First-principles data

## MnTi3C2As2 in #156, neutral manganese antisite on the arsenic site (next to 6 Ti), pure-element reservoirs, 32-atom supercell
OFR2 results
remark: doubtful: it includes the strain energy of another functional's geometry
formation enthalpy: 3.22 eV

## In3AlAs2Sb2 in #25, neutral arsenic-site vacancy (next to 2 Al and 2 In), pure-element reservoirs, 32-atom supercell
r2SCAN results
formation enthalpy: 3.32 eV

## MnCl4 in #15, neutral manganese-site vacancy, Mn-rich environment, 30 atoms per supercell
r2SCAN+rVV10 results
formation enthalpy: 6.85 eV

## In3GaN4 in #166, neutral nitrogen-site vacancy (next to 3 Ga and 3 In), pure-element reservoirs, 32-atom supercell
TPSS results
remark: doubtful: it includes the strain energy of another functional's geometry
formation enthalpy: 1.24 eV

## SrCa2TeO6 in #148, neutral strontium antisite on the calcium site, pure-element reservoirs, 40-atom supercell
r2SCAN-L results
remark: doubtful: it includes the strain energy of another functional's geometry
formation enthalpy: 0.09 eV

## Ga4AlSb5 in #82, neutral antimony-site vacancy (next to 4 Ga), pure-element reservoirs, 30-atom supercell
MACE-MPA-0 (machine-learned potential) results
formation enthalpy: 2.48 eV

## 1T-CrTe2, neutral chromium-site vacancy, Cr-rich environment, 27 atoms per supercell
r2SCAN results
remark: doubtful: it includes the strain energy of another functional's geometry
formation enthalpy: 2.62 eV

## Sr2Pt3InGe4 in P-4m2, neutral Pt-on-Ge antisite (site 2 of 3), 30-atom cell, from the pure elements
HSE06 results
remark: doubtful: it includes the strain energy of another functional's geometry
formation enthalpy: 0.59 eV

## Y2Ir3AuSi4 in #21, neutral silicon antisite on the gold site, pure-element reservoirs, 40-atom supercell
HSE06 results
remark: doubtful: it includes the strain energy of another functional's geometry
formation enthalpy: 0.20 eV

## BaMnAl3 in #221, neutral aluminum-site vacancy, pure-element reservoirs, 40-atom supercell
HSE06 results
remark: doubtful: it includes the strain energy of another functional's geometry
formation enthalpy: -0.95 eV

## Pd3Sb2S2 in #199, neutral palladium antisite on the antimony site, pure-element reservoirs, 28-atom supercell
r2SCAN results
remark: doubtful: the cells may differ in a second way, such as a distortion that only some of them made, so their differences needn't come from the stated change
formation enthalpy: 0.59 eV

## ScNi2Si in #194, neutral nickel antisite on the silicon site, pure-element reservoirs, 32-atom supercell
BEEF-vdW results
remark: doubtful: it includes the strain energy of another functional's geometry
formation enthalpy: 2.00 eV

## Rb2H2SeO2Cl4 in Cmc21, neutral Li interstitial, 44-atom cell, from the pure elements
MACE-MPA-0+D3(BJ) (machine-learned potential) results
formation enthalpy: -2.62 eV

## Sc5Pd2As in #69, neutral palladium-site vacancy, pure-element reservoirs, 32-atom supercell
r2SCAN+SOC results
remark: doubtful: it includes the strain energy of another functional's geometry
formation enthalpy: 2.57 eV

## La3Pt2Zn4 in #12, neutral native lanthanum interstitial, pure-element reservoirs, 27-atom supercell
vdW-DF-cx results
remark: doubtful: it includes the strain energy of another functional's geometry
formation enthalpy: 1.25 eV

## Ti2Co in #140, neutral cobalt-site vacancy, Co-rich environment, 24 atoms per supercell
r2SCAN results
formation enthalpy: 2.19 eV